Simulation summary

When InGaCrF6 (C2) is calculated with r²SCAN+U and HSE06, the C46 is -3.1 GPa.
We ran r²SCAN on Ge3Sb4O12 (#220) and found that its C11 is 81.2 GPa, its C12 is 13.8 GPa and its C44 is 40.0 GPa.
We ran r²SCAN on Ag3GeF7 (#8) and found that its C44 is 6.0 GPa, its C55 is 17.3 GPa, its C66 is 12.8 GPa, its C15 is 8.7 GPa, its C25 is -9.3 GPa and its C35 is -7.9 GPa.
When Cu2HgSiSe3S (#8) is calculated with r²SCAN, the C44 is 34.9 GPa, the C55 is 35.8 GPa, the C66 is 17.3 GPa, the C15 is -0.3 GPa, the C25 is -0.7 GPa and the C35 is -1.7 GPa.
When LiMnO4·3H2O (#186) is calculated with r²SCAN+rVV10 and r²SCAN, the C11 is 65.0 GPa, the C12 is 24.1 GPa, the C13 is 12.4 GPa, the C33 is 38.0 GPa and the C44 is 13.5 GPa.
When Sr2YCu2FeO7 (Ima2) is calculated with r²SCAN+U and HSE06, the C11 is 190 GPa, the C12 is 76.1 GPa, the C13 is 70.8 GPa, the C22 is 236 GPa, the C23 is 85.4 GPa and the C33 is 260 GPa.
We ran r²SCAN on Na4Al3Ge3O12Cl sodalite and found that its C11 is 80.7 GPa, its C12 is 44.3 GPa and its C44 is 31.1 GPa.
We ran r²SCAN on Cu3TaTeSe2S (#8) and found that its C11 is 67.9 GPa, its C12 is 28.2 GPa, its C13 is 18.5 GPa, its C22 is 69.7 GPa, its C23 is 19.9 GPa and its C33 is 82.0 GPa.